DFT results

We ran HSE06 on r2SCAN geometries on a Zn atom (bonded to 4 O at 1.90 to 2.10 Å) in amorphous InGaZnO4 of low density (4.75 g/cm³) (defect-free, quenched sample 4) (remark: such values missed their lab check; a learned potential made the glass) and found that its ⁶⁷Zn quadrupole coupling C_Q (eQV_zz/h) is 16.7 MHz.